* a-Al2O3 with an OH site density of 7.2 sites/nm², (diethylamino)trimethylsilane adsorbed, A = 1.11 nm², P = 10 Pa: transition-state theory on optB88-vdW//r²SCAN+rVV10 (remark: not checked against measurements; one patch of a glass that a learned potential made; the slab has a lower form) lg θeq for molecular adsorption at 250 °C, with no reactions considered -3.3
* bare Ru(0001), inhibitor layer of butanal (bound by butanal → C4H7O* + ½ H2), 1.57 nm² cell, 0.6 molecules per nm²: r²SCAN+rVV10 mean carbon-ruthenium bond length to the surface 2.28 Å, mean oxygen-ruthenium bond length to the surface 2.20 Å, mean Bader (QTAIM) charge of a molecule's largest adsorbed fragment -0.63 e, change in surface dipole moment per simulation cell from the uninhibited surface (positive when its positive end faces outward) 0.44 e Å